Computed values

A Zn atom (bonded to 4 O and 1 H; to 4 O without the defect; 1.78 Å from the defect) at an O vacancy holding one H (charge +1; as H on metal; the missing O was bonded to 1 Ga and 2 Zn; nearest metals Zn at 1.6 Å, Zn at 1.9 Å, Ga at 2.8 Å, Ga at 3.2 Å and Ga at 3.4 Å) in amorphous Ga-Zn-O with Ga:Zn = 1:1 was studied in r2SCAN (remark: such values missed their lab check; a learned potential made the glass; includes a lasting rearrangement of the glass), where its ⁶⁷Zn quadrupolar coupling constant C_Q equals -16.7 MHz and its quadrupole asymmetry parameter η equals 0.50.

A Zn atom (bonded to 4 O; 3.90 Å from the defect) at interstitial H (charge -1; as H on metal; nearest metals Zn at 1.7 Å, Zn at 1.7 Å, Zn at 1.7 Å, Zn at 3.3 Å and Zn at 3.4 Å) in amorphous In-Zn-O with In:Zn = 1:5 was studied in HSE06 on r2SCAN geometries (remark: such values missed their lab check; a learned potential made the glass; usually not the lowest form at this charge), where its ⁶⁷Zn quadrupolar coupling constant C_Q equals 14.0 MHz.

A Zn atom (bonded to 4 O; 2.45 Å from the defect) at an O vacancy holding two H (charge +2; as one H on metal and a hydroxyl; the missing O was bonded to 4 Zn; nearest metals Zn at 1.8 Å, Zn at 2.1 Å, Zn at 2.7 Å, Zn at 2.9 Å and Ga at 3.5 Å) in amorphous In-Ga-Zn oxide (In:Ga:Zn = 1:3:6) was studied in HSE06 on r2SCAN geometries (remark: such values missed their lab check; a learned potential made the glass), where its ⁶⁷Zn quadrupolar coupling constant C_Q equals 29.1 MHz.

Within HSE06 on r2SCAN geometries, a Zn atom (bonded to 4 O; 2.44 Å from the defect) at interstitial H (charge -1; as a hydroxyl; nearest metals Zn at 2.4 Å, Zn at 2.4 Å, Ga at 2.5 Å, Zn at 2.9 Å and Zn at 3.1 Å) in amorphous Ga-Zn-O with Ga:Zn = 1:2 (remark: such values missed their lab check; a learned potential made the glass; metals trap two of the electrons, and in HSE06 such forms are almost never as stable as charge +1; includes a lasting rearrangement of the glass) is found to have a ⁶⁷Zn quadrupolar coupling constant C_Q of 38.3 MHz.